DFT results

| Compound | Space group | Case | Theory | Remark | b(¹⁸³W) (hyperfine tensor with A∥ = a + 2b) [MHz] |
|---|---|---|---|---|---|
| monoclinic HfO2 | P2_1/c | pair made of tungsten on the hafnium site and barium on the hafnium site, charge +1, spin 1/2, about C1 symmetry, nucleus: W with 7 O at 1.79 to 2.25 Å, part of the defect, 4.68 Å from the atom with the most spin | r²SCAN on HSE06 geometries | transition-metal guests' couplings missed their lab check; a lower, rearranged state exists; the isotropic part lacks core polarization; in a test radical the isotropic part was over 25% off the all-electron value | 0.04 |